Compound  Space group  System  Method  Remark  Result
MnRbFrF$_{5}$  Pmmm, No. 47  substitutional Ge on the Mn site, 1 out of 4  GGA-PBEsol  doubtful: the moment doesn't fit the electron count, so bands are partly filled on this k-mesh  net spin magnetisation per cell 4.265 μB; maximum local spin moment 3.750 μB
NiCo$_{4}$Nb  F-43m, No. 216  neutral Nb-on-Ni antisite defect, 24-site supercell  r2SCAN+rVV10  doubtful  net spin magnetisation per cell 25.42 μB
hexagonal Li$_{3}$Sb  P6$_{3}$/mmc, No. 194  neutral vacancy on the Li sublattice (11-fold site), biaxially strained by +2.4% in the (0001) plane, cell of 24 atoms  WC  doubtful  net spin magnetisation per cell 0.006 μB; maximum local spin moment 0.000 μB
NiBaO3  P6_3mc, no. 186  Ta atom occupying a Ba lattice site, 1 in 6  TASK  -  net spin magnetisation per cell 2.982 μB; maximum local spin moment 0.896 μB